Calculated properties

According to r2SCAN+rVV10, Cs5SiAs3 (space group Pnma) has a nearest neighbours (Si–As) of 2.29 Å, a nearest neighbours (Cs–As) of 3.55 Å and a nearest neighbours (Cs–Cs) of 3.71 Å.

According to r2SCAN+rVV10, monoclinic TaCsCl6 (space group C2/c) has a nearest neighbours (Ta–Cl) of 2.36 Å and a nearest neighbours (Cs–Cl) of 3.56 Å.

At the r2SCAN+U+rVV10 level, triclinic Fe2CaRbBr8 (space group P-1) shows a nearest neighbours (Fe–Br) of 2.31 Å, a nearest neighbours (Ca–Br) of 2.81 Å and a nearest neighbours (Rb–Br) of 3.50 Å.

At the DFT-r2SCAN level, tetragonal AuCa2LiN2 (space group P4_2/mnm) shows a nearest neighbours (Li–N) of 1.81 Å, a nearest neighbours (Au–N) of 2.04 Å and a nearest neighbours (Ca–N) of 2.53 Å.

According to DFT-r2SCAN, monoclinic GaMoTi3 (space group C2/m) has a nearest neighbours (Ti–Mo) of 2.62 Å and a nearest neighbours (Ti–Ga) of 2.73 Å.

At the r2SCAN+rVV10 level, hexagonal AlY6Te2 (space group P-62m) shows a nearest neighbours (Y–Al) of 2.95 Å and a nearest neighbours (Y–Te) of 3.16 Å.

According to r2SCAN+rVV10, orthorhombic C14H10CdN6Zn (space group Cccm) has a nearest neighbours (C–H) of 1.08 Å, a nearest neighbours (C–N) of 1.16 Å, a nearest neighbours (Zn–C) of 1.99 Å and a nearest neighbours (Cd–N) of 2.33 Å.

At the DFT-r2SCAN level, tetragonal Ni4Sc3B4C3 (space group I4/mmm) shows a nearest neighbours (B–C) of 1.48 Å, a nearest neighbours (Ni–B) of 2.04 Å and a nearest neighbours (Sc–C) of 2.22 Å.

At the DFT-r2SCAN level, orthorhombic PdLa4Si3 (space group Pmm2) shows a nearest neighbours (Si–Si) of 2.52 Å, a nearest neighbours (Pd–Si) of 2.57 Å, a nearest neighbours (La–Pd) of 3.13 Å and a nearest neighbours (La–Si) of 3.15 Å.

According to DFT-r2SCAN, orthorhombic GaIn4Mg (space group Pmmm) has a nearest neighbours (In–Ga) of 3.03 Å, a nearest neighbours (In–In) of 3.09 Å and a nearest neighbours (Mg–In) of 3.13 Å.

According to r2SCAN+rVV10, rhombohedral Np3Rb2CsS8 (space group R3m) has a nearest neighbours (Np–S) of 2.64 Å, a nearest neighbours (Rb–S) of 3.17 Å and a nearest neighbours (Cs–S) of 3.25 Å.

According to DFT-r2SCAN, HoOF (space group R-3m) has a nearest neighbours (Ho–O) of 2.24 Å and a nearest neighbours (Ho–F) of 2.40 Å.